Computed values

Q: What does GGA-PBEsol give for α-LiH₂N [No. 82] (-4.5% (110) biaxial strain, out-of-plane dimension fixed)?
A: The total energy per atom referenced to zero strain is 7.702 meV/atom and the avg. in-plane stress (+ = tension) is -3.962 GPa.

Q: What does GGA-PBE give for Cd₂HgS₃ [No. 156] (under biaxial strain of +1% in the (0001) plane)?
A: The strain along the (0001) plane normal is -0.818 %.

Q: What does GW (G0W0 from PBE) give for GeSiO4 [Cmmm]?
A: The computed direct band gap is 4.938 eV.

Task: estimate the GGA-PBE result for ZnAl2O4 spinel [Fd-3m] (+3% biaxial strain in the (001) plane, other dimensions held).
Answer: static ε_r 10.8
In experiments on unstrained ZnAl2O4 (spinel, Fd-3m), the static permittivity is 8.5 (ceramic, at microwave frequency).

Task: estimate the GGA-PBE result for MnFe2Ni3 [Pmma] (+0.75% uniaxial strain along [001]).
Answer: mean density of states in a window of roughly ±0.4 eV centred on E_F 1.028 states/eV per atom, spin polarization near E_F -10.57 %, largest on-site spin moment 2.652 Bohr magnetons, total energy per atom referenced to zero strain 0.309 meV/atom and stress along the uniaxial loading direction (positive for tension) 1.340 GPa

Q: What does LDA give for titanium(IV) oxide-B (under biaxial strain of -1.5% in the (001) plane) (remark: doubtful)?
A: The directionally averaged hole effective mass (harmonic mean) is 3.702 m_e.
Measurements on unstrained TiO2 (anatase, I41/amd) find a hole mass of 0.8 m_e.

Q: What does GGA-PBEsol give for Si₂CGe [No. 25]?
A: The mean density of states in a window of roughly ±0.2 eV centred on E_F is 0.153 states/eV per atom and the mean carrier speed at the Fermi energy is 5.010 10⁵ m/s.

Task: estimate the LAK result for lutetium orthoniobate [No. 115] (cell parameters taken from ScNbO₄).
Answer: directionally averaged hole effective mass (harmonic mean) 1.411 m_e

Task: estimate the LDA result for InGaPAs [No. 160] (under biaxial strain of +2.4% in the (0001) plane).
Answer: total energy per atom referenced to zero strain 11.03 meV/atom and avg. in-plane stress (+ = tension) 3.117 GPa

Q: What does GGA-PBE give for cadmium thiogermanate [No. 9]?
A: The E_f is -0.59 eV atom⁻¹.

Q: What does HSE give for an atomically thin sheet of germanium(II) selenide (uniaxial strain of +1% in the sheet plane, transverse to the shortest primitive vector)?
A: The electron affinity is 3.16 eV.

Q: What does r²SCAN give for Ge9Si [I-4m2] (+2.4% biaxial strain in the (001) plane)?
A: The mean atomic volume is 23.2 Å^3/atom.

Q: What does PET-OMAD-S (machine-learned potential) give for InGa3Al2N6 [P3m1]?
A: The stiffness matrix element C44 is 77.13 GPa, the Poisson's ratio (Hill) is 0.276, the empirically estimated Vickers hardness is 13.86 GPa, the polycrystalline longitudinal elastic wave velocity v_l is 7.374 km s⁻¹, the transverse wave speed c_T in a polycrystalline solid is 4.103 km s⁻¹ and the θ_D from elastic constants is 598.8 K.

Q: What does GGA-PBE give for MgMnGe₂N₄ [No. 8] (remark: not the ground state)?
A: The ρ is 4.289 g/cc, the mean nearest-neighbor separation is 1.896 Å, the lattice parameter a is 9.114 Å, the cell length b is 5.502 Å, the cell length c is 5.249 Å and the cell angle beta (conventional cell) is 124.4 deg.

Task: estimate the SCAN result for MgMnO₂ [No. 8] (remark: not the ground state).
Answer: directionally averaged hole effective mass (harmonic mean) 2.576 m_e and largest on-site spin moment 4.484 Bohr magnetons

Task: estimate the revPBE+D3(BJ) result for ordered Ge₁.₅Si₁.₅N₄ [No. 146].
Answer: computed direct band gap 3.196 eV

Task: estimate the GGA-PBE result for RuCuAl₄ [No. 97] (under uniaxial strain of +0.5% in the [110] direction).
Answer: mean atomic volume 15.5 Å^3/atom

Q: What does PBE+D3(BJ) give for ScTaCl₈ [No. 3]?
A: The lattice parameter a is 6.130 Å, the ρ is 3.175 g/cc, the mean nearest-neighbor separation is 2.341 Å, the cell angle beta (conventional cell) is 107.4 deg, the minimum first-shell coordination distance d_min of Cl is 2.259 Å and the longest Cl bond length in the first coordination shell is 2.543 Å.

Q: What does PET-OMat-S (machine-learned potential) give for Ti₄WCN₄ [No. 156] (remark: without LO-TO splitting)?
A: The highest phonon wavenumber at q = 0 (without LO–TO splitting) is 650 cm-1.

Task: estimate the GGA-PBEsol result for AsNbO₄ [No. 52] (remark: doubtful: it includes the strain energy of another functional's geometry).
Answer: E_f -2.00 eV atom⁻¹

Q: What does BLYP give for Sr₂HfNbO₆ [No. 123]?
A: The mean density of states in a window of roughly ±0.2 eV centred on E_F is 0.294 states/eV per atom.

Task: estimate the GGA-PBE result for Ta4WC5 [R-3m] (+1.5% biaxial strain in the (0001) plane).
Answer: computed E_g 0.00 eV

Q: What does GGA-PBE give for zinc germanium dinitride [No. 160] (under an applied pressure of 12 GPa)?
A: The lowest zone-center optical phonon frequency (negative if imaginary) is 112.0 cm-1.

Q: What does GGA-PBEsol give for CsZn₄As₃ [No. 123] (cell parameters taken from RbZn₄As₃)?
A: The mean density of states in a window of roughly ±0.2 eV centred on E_F is 0.072 states/eV per atom.